First-principles data

r2SCAN+rVV10 run on bare Ru(0001), reaction Si(nPr)Cl3 → SiC3H7* + Cl* + Cl* + Cl* (Si(nPr)Cl3 = trichloro(propyl)silane), 1.01 nm² cell finished: dTS(Si–Cl) of the bond cleaved in the reaction = 2.17 Å, TS imaginary frequency (lower bound) = 166 cm-1
r2SCAN+rVV10 run on α-cristobalite SiO2(101) with 4.9 single silanols per nm², etch step (*O)3SiF + HCl(g) + NH3(g) → (*O)2SiClF + *OH + NH3(g) (HCl breaking the Si-O back bond, with NH3 as the proton's relay), 1.63 nm² cell (remark: the saddle covers only a later part of the step) finished: Si-Cl distance at the transition state (a bond that the reaction forms) = 2.12 Å, N-H distance at the transition state (a bond that the reaction forms) = 1.02 Å, O-H distance at the transition state (a bond that the reaction forms) = 1.05 Å, scissile Cl–H bond length in the transition structure = 3.75 Å, scissile N–H bond length in the transition structure = 1.59 Å, scissile Si–O bond length in the transition structure = 2.29 Å
r2SCAN+rVV10 run on unpassivated Mo(110) surface, reaction SiCl4 → SiCl3* + Cl* (dissociative adsorption), 1.12 nm² cell finished: TS bond length of the Si–Cl bond that is cleaved = 2.06 Å, lower limit of the transition-state imaginary frequency = 136 cm-1
r2SCAN+rVV10 run on (2×1)-reconstructed Si(100) carrying one Cl on every dimer atom, etch step (*Si)2SiCl2 + HCl(g) → (*Si)SiCl3 + *SiH (HCl breaking the Si-Si back bond; once the site has reacted with 1 Cl2), 1.18 nm² cell (remark: includes the strain of a crowded layer) finished: Si-Cl separation at the saddle point (bond formed in the reaction) = 2.44 Å, Si-H separation at the saddle point (bond formed in the reaction) = 1.97 Å, Cl-H separation at the saddle point (bond broken in the reaction) = 1.43 Å, Si···Si separation in the transition state, a bond that is broken = 3.05 Å, lower limit of the imaginary vibrational frequency at the transition state = 557 cm-1
r2SCAN+rVV10 run on bare W(110) slab, reaction SiMe3Cl → SiC3H9* + Cl* (SiMe3Cl = chlorotrimethylsilane), 1.13 nm² cell finished: dTS(Si–Cl) of the bond cleaved in the reaction = 2.48 Å, TS imaginary frequency (lower bound) = 165 cm-1
r2SCAN+rVV10 run on dimerized Si0.5Ge0.5(100)-(2×1) with all dimer atoms singly capped by chlorine, etch step (*Ge)2SiCl2 + HCl(g) → (*Ge)SiCl3 + *GeH (HCl breaking the Si-Ge back bond; once the site has reacted with 1 HCl), at the Si that starts bonded to Cl at 2.05, Cl at 2.07, Ge at 2.40 and Ge at 2.41 Å, whose 2.41 Å bond breaks, 1.22 nm² cell (remark: includes the strain of a crowded layer; one random arrangement of the alloy) finished: Si-Cl distance at the transition state (a bond that the reaction forms) = 2.36 Å, Ge-H distance at the transition state (a bond that the reaction forms) = 1.88 Å, scissile Cl–H bond length in the transition structure = 1.73 Å, scissile Si–Ge bond length in the transition structure = 2.53 Å, lower limit of the transition-state imaginary vibrational frequency = 836 cm-1
r2SCAN+rVV10 run on bare Ir(111), reaction Cl* + SiMe3* → SiMe3Cl (ligand's removal by a reducing agent's fragment; following SiMe3Cl → SiMe3* + Cl*; the grafted Si is bonded to one Ir of the surface), 1.02 nm² cell finished: d(Si–Cl) at the TS (bond formed) = 2.44 Å, TS bond length of the Si–Ir bond that is cleaved = 4.29 Å, TS bond length r(Cl–Ir), shortest of 3 bonds broken in the reaction = 2.35 Å, TS bond length r(Cl–Ir), longest of 3 bonds broken in the reaction = 3.67 Å, lower limit of the transition-state imaginary frequency = 148 cm-1
r2SCAN+rVV10 run on amorphous Si2N2O with NH2, OH and NH surface densities of 1.7, 3.4 and 3.4 nm⁻², respectively, etch step (*NH)(*O)SiF2 + HCl(g) → (*O)SiClF2···*NH2 (HCl adding across the Si-N back bond; once the site has reacted with 1 HF), at the Si that starts bonded to F at 1.58, F at 1.60, O at 1.62 and N at 1.68 Å, 1.18 nm² cell (remark: one patch of a glass that a learned potential made; one site of one small amorphous model; other bonds change too; the saddle covers only a later part of the step; the surface is metastable, as it has a lower form) finished: Si-Cl distance at the transition state (a bond that the reaction forms) = 2.72 Å, N-H distance at the transition state (a bond that the reaction forms) = 1.02 Å, scissile Cl–H bond length in the transition structure = 2.33 Å
r2SCAN+rVV10 run on H-covered 4H-SiC(0001) with one adatom bound to each topmost Si, etch step (*C)3SiH + HCl(g) → (*C)3SiCl + H2(g) (HCl replacing H), 0.98 nm² cell (remark: on the hexagonally stacked one of this polytype's two terraces) finished: Si-Cl distance at the transition state (a bond that the reaction forms) = 2.74 Å, H-H distance at the transition state (a bond that the reaction forms) = 0.90 Å, scissile Cl–H bond length in the transition structure = 1.63 Å, scissile Si–H bond length in the transition structure = 1.75 Å, lower limit of the transition-state imaginary vibrational frequency = 625 cm-1
r2SCAN+rVV10 run on unpassivated Cu(111) surface, reaction SiH2Cl* → SiH2* + Cl* (further dissociation; following SiH2Cl2 → SiH2Cl* + Cl*; the grafted Si is bonded to three Cu of the surface), 0.88 nm² cell finished: TS bond length of the Si–Cl bond that is cleaved = 2.64 Å, lower limit of the transition-state imaginary frequency = 128 cm-1